magnesium metasilicate (R3c, rhombohedral), (11-20) surface, thickness t = 4.9 Å by DFT (PBE) → electron affinity 3.1 eV
NaMg4LaBi4 (P2/m) by DFT (PBEsol) → bulk modulus B 36 GPa